Simulation summary

tetragonal Ba2RuSnO6 (space group P4/mmm)
functional: r2SCAN
remark: doubtful
bulk modulus: 167 GPa

monoclinic Cd2Sn2S3Se (space group Cm)
functional: PBEsol
bulk modulus: 38 GPa

monoclinic Rb2Li2ThO4 (space group C2/m)
functional: PBEsol
bulk modulus: 53 GPa

Cs2ZnCl4 (space group I4/mmm)
functional: PET-OMat-S (machine-learned potential)
bulk modulus: 14 GPa